DFT results

Formula; Symmetry; Case; Functional; Remark; Result
beta-Ga2O3; No. 12; C–vacancy defect pair (C_O–v_O), O sites with 4 Ga ligands, mean bond length 2.01 Å, and 3 Ga ligands, mean bond length 1.87 Å, net spin moment 1 μB when the charge is +3 and 0 μB when it is +2; DD-r²SCAN; "one charge is never the lowest (negative U); the pair isn't bound at some charges"; "ε(+3/+2) − Ev 1.93 eV; Ec − ε(+3/+2) 3.61 eV"
diamond cubic Si; No. 227; Ga–Zn defect pair (Ga_Si–Zn_Si), spin-polarized, total moment 1 μB at charge state 0 and 0 μB at charge state -1; HSE06; -; "ε(0/-1) − Ev 0.22 eV; Ec − ε(0/-1) 0.92 eV"